Simulation summary

r2SCAN run on monoclinic Mo₂WRu₄Co (C2/m, no. 12), at 10 GPa finished: density of states within about 0.2 eV of the Fermi energy = 0.791 states/eV per atom
PBEsol run on trigonal Ba₂NiAg₃Si₂ (P3m1, no. 156) finished: density of states within about 0.2 eV of the Fermi energy = 0.444 states/eV per atom
r2SCAN run on In3GaTe4 (Pmmm), -2.4% uniaxial strain along [010] finished: density of states within about 0.2 eV of the Fermi energy = 0.412 states/eV per atom, E_strain = 4.224 meV per atom, uniaxial stress σ (positive in tension) = -1.978 GPa
PBEsol run on orthorhombic Cu₃InO₆ (Cmmm, no. 65) finished: density of states within about 0.2 eV of the Fermi energy = 0.699 states/eV per atom, spin polarization P close to the Fermi level = 1.96 %, maximum site-projected spin moment = 0.185 μ_B
BLYP run on NbW4Mo5 (P4/mmm) (remark: doubtful) finished: density of states within about 0.2 eV of the Fermi energy = 0.627 states/eV per atom
PBEsol run on monoclinic Pb₃SiC (Cm, no. 8) finished: density of states within about 0.2 eV of the Fermi energy = 0.285 states/eV per atom
r2SCAN+D3(BJ) run on VTe2 (R3m), at 0.5 GPa finished: density of states within about 0.2 eV of the Fermi energy = 0.253 states/eV per atom, ⟨vF⟩ = 2.006 10⁵ m/s, spin polarization P close to the Fermi level = 67.65 %, maximum site-projected spin moment = 1.249 μ_B
rVV10 run on hexagonal Hf₆CoSe₂ (P6̄2m, no. 189), +1.6% uniaxial strain along [1-100] finished: density of states within about 0.2 eV of the Fermi energy = 0.570 states/eV per atom, E_strain = 2.175 meV per atom, uniaxial stress σ (positive in tension) = 2.232 GPa
HSE06 run on tetragonal MnCo₂Mg₃ (P4/mmm, no. 123), on the lattice of MnCo2Tl3 finished: density of states within about 0.2 eV of the Fermi energy = 0.402 states/eV per atom, spin polarization P close to the Fermi level = -19.91 %, Voigt–Reuss–Hill shear modulus = 21.09 GPa, Young's modulus E in the Hill approximation = 45.20 GPa, elastic tensor component C11 = 56.41 GPa, elastic tensor component C12 = 21.36 GPa
HSE06 run on tetragonal MgPd₅Al₄ (P4/mmm, no. 123), -3% biaxial strain in the (100) plane finished: density of states within about 0.2 eV of the Fermi energy = 0.268 states/eV per atom
r2SCAN run on trigonal Sc₃TiSn₂N₂ (P3m1, no. 156), -0.8% biaxial strain in the (0001) plane finished: density of states within about 0.2 eV of the Fermi energy = 0.375 states/eV per atom, E_strain = 1.797 meV per atom, ⟨σ∥⟩ (tension positive) = -2.319 GPa
r2SCAN run on hexagonal ZrAgZn (P6̄2m, no. 189), +2.4% shear strain between [0001] and [1-100] finished: density of states within about 0.2 eV of the Fermi energy = 0.755 states/eV per atom, E_strain = 1.516 meV per atom, shearing stress (τ) = 1.118 GPa
r2SCAN run on tetragonal Pt₂CuZn (I4/mmm, no. 139) finished: density of states within about 0.2 eV of the Fermi energy = 0.328 states/eV per atom, ⟨vF⟩ = 8.571 10⁵ m/s, Voigt–Reuss–Hill shear modulus = 61.62 GPa, Young's modulus E in the Hill approximation = 167.7 GPa, elastic tensor component C11 = 274.1 GPa, elastic tensor component C12 = 162.5 GPa
r2SCAN run on tetragonal NiZrGeAs (P4/nmm, no. 129), +2.25% shear strain between [110] and [001] finished: density of states within about 0.2 eV of the Fermi energy = 0.597 states/eV per atom, spin polarization P close to the Fermi level = -53.23 %, maximum site-projected spin moment = 0.270 μ_B
PBEsol run on orthorhombic Mn₅Ni (Amm2, no. 38) finished: density of states within about 0.2 eV of the Fermi energy = 1.308 states/eV per atom
LDA run on MgNi2Ga (Fm-3m) finished: density of states within about 0.2 eV of the Fermi energy = 0.553 states/eV per atom, ⟨vF⟩ = 5.751 10⁵ m/s
HISS run on hexagonal UPtSn (P6̄2m, no. 189), +1.5% uniaxial strain along [1-100] finished: density of states within about 0.2 eV of the Fermi energy = 0.208 states/eV per atom, spin polarization P close to the Fermi level = 38.87 %, maximum site-projected spin moment = 2.715 μ_B
LDA run on trigonal ZrVS₂Se₂ (P3̄m1, no. 164) (remark: doubtful: the average over energy may be far from the value at the Fermi level itself, and can even change the other way) finished: density of states within about 0.2 eV of the Fermi energy = 0.384 states/eV per atom
r2SCAN run on tetragonal Sc₄HfCd₅ (P4/mmm, no. 123) finished: density of states within about 0.2 eV of the Fermi energy = 0.874 states/eV per atom, Voigt–Reuss–Hill shear modulus = 35.83 GPa, Young's modulus E in the Hill approximation = 93.37 GPa, elastic tensor component C11 = 98.81 GPa, elastic tensor component C12 = 68.29 GPa, elastic tensor component C13 = 70.22 GPa
HSE12 run on tetragonal Zr₄CoNi (I422, no. 97) finished: density of states within about 0.2 eV of the Fermi energy = 0.641 states/eV per atom, elastic tensor component C11 = 163.6 GPa, elastic tensor component C12 = 167.0 GPa, elastic tensor component C13 = 76.58 GPa, elastic tensor component C33 = 167.6 GPa, elastic tensor component C44 = 29.36 GPa
PBEsol run on rhombohedral LiFeSe₂ (R3̄m, no. 166) finished: density of states within about 0.2 eV of the Fermi energy = 0.934 states/eV per atom, ⟨vF⟩ = 1.176 10⁵ m/s, spin polarization P close to the Fermi level = -96.55 %, maximum site-projected spin moment = 0.940 μ_B
r2SCAN run on tetragonal Zr₅FeZn₄ (P4/mmm, no. 123) finished: density of states within about 0.2 eV of the Fermi energy = 0.426 states/eV per atom, spin polarization P close to the Fermi level = 10.89 %, maximum site-projected spin moment = 1.808 μ_B, element-resolved orbital moment for the most magnetic element = 0.041 μ_B
revTPSS run on tetragonal Ti₄PdCu (I422, no. 97) finished: density of states within about 0.2 eV of the Fermi energy = 1.423 states/eV per atom
PBEsol run on tetragonal CrMnPt₆ (P4/mmm, no. 123), +2% biaxial strain in the (110) plane finished: density of states within about 0.2 eV of the Fermi energy = 1.166 states/eV per atom, spin polarization P close to the Fermi level = 49.52 %, maximum site-projected spin moment = 3.756 μ_B, ⟨σ∥⟩ (tension positive) = 8.432 GPa